Calculated properties

Li4WO5 in P-1
functional: r²SCAN
electron polaron hopping barrier: 0.27 eV

Li2ZrO3 in Fddd
functional: r²SCAN
electron polaron hopping barrier: 0.24 eV